First-principles data

Pb-doped InGaZnO4 (R3m, 6.25% of Ga sites, 7.7×10²⁰ cm⁻³), Ga/Zn layer-ordered crystal, periodic neutral dopants, pristine r2SCAN cell, no SOC; LAK on r2SCAN geometries (remark: not checked against measurements); theoretical mean energy of the majority-spin Pb s level in the gap (above the valence band edge) 1.36 eV; theoretical bottom of the majority-spin Pb s level in the gap (above the valence band edge) 1.13 eV; theoretical top of the majority-spin Pb s level in the gap (above the valence band edge) 1.41 eV; filling of the majority-spin Pb s level in the gap 100 %; share on Pb of the majority-spin Pb s level in the gap 33 %